We ran r2SCAN meta-GGA on Ga₂B₂AsP₃ (Pm, No. 6) (lattice parameters set to Al₂B₂AsP₃ values) and found that its lowest optical phonon at the zone centre (negative if imaginary) is 86.88 cm⁻¹.
We ran SevenNet-l3i5 (machine-learned potential) on Cs₂SnTeO₆ (R3, No. 146) (remark: without LO-TO splitting) and found that its highest zone-center phonon frequency is 628 cm-1.
When CdMgS₂ (Pmn2₁, No. 31) (uniaxially strained by -1.2% along [001]) is calculated with r2SCAN+D3(BJ)-ATM, the energy relative to the unstrained cell is 0.292 meV/atom and the uniaxial stress, positive in tension is -0.321 GPa.
When CaInCl₃ (Cmcm, No. 63) is calculated with r2SCAN meta-GGA, the lowest optical phonon at the zone centre (negative if imaginary) is 21.76 cm⁻¹, the mean electronic relative permittivity is 3.502 and the long-wavelength refractive index (mean over directions) is 1.871.
We ran PET-MAD-S 1.6 (machine-learned potential) on Zn2GaPN4 (I-4) (+2% biaxial strain in the (001) plane) and found that its lowest optical phonon at the zone centre (negative if imaginary) is 175.0 cm⁻¹.
We ran rVV10 on NbTe₂Br₂ (P-1, No. 2) and found that its calculated smallest direct gap is 0.347 eV.
When Mo3Pt (P2/m) is calculated with HSE06 hybrid DFT, the density of states within about 0.2 eV of the Fermi level is 0.643 states/eV per atom and the mean Fermi velocity is 4.596 10⁵ m/s.
We ran PET-OMAD-S (machine-learned potential) on NbGe₂ (Fddd, No. 70) and found that its bulk modulus is 144 GPa.
When beta-GaN ((110)-plane biaxial strain: +2%) is calculated with DFT (PBEsol), the lowest optical phonon at the zone centre (negative if imaginary) is 500.9 cm⁻¹, the mean lattice thermal conductivity at 300 K is 162.0 W/(m K) and the mean lattice thermal conductivity at 300 K with a single isotope of each element is 220.0 W/(m K). When unstrained GaN (wurtzite, P63mc) is measured, the thermal conductivity is 220 W/(m K) (300 K).
When TiCrSn₂O₈ (Immm, No. 71) is calculated with DFT (PBEsol) (remark: without LO-TO splitting), the highest zone-center phonon frequency is 770 cm-1.
We ran mBEEF on MgZn₂O₃ (Imm2, No. 44) and found that its energy relative to the P-3m1 structure is -75.81 meV/atom.
We ran HSE06 hybrid DFT on CsK₂H₆N₃ (Cm, No. 8) and found that its density is 2.237 g/cm³, its mean distance to the nearest neighbour is 1.466 Å, its lattice constant a is 12.54 Å, its lattice constant b is 4.673 Å, its lattice constant c is 6.986 Å and its β of the conventional cell is 110.0 °.